DFT results

- Nb6As2S7 (space group No. 189): B3LYP E_f -1.0 eV atom⁻¹
- Hf3SiN (space group No. 63): DFT-r2SCAN E_f -1.2 eV atom⁻¹
- GdSnI8O23F (space group P1): r²SCAN+rVV10 E_f -0.8 eV atom⁻¹
- Pb2La2O7 (space group No. 227): DFT-r2SCAN E_f -2.3 eV atom⁻¹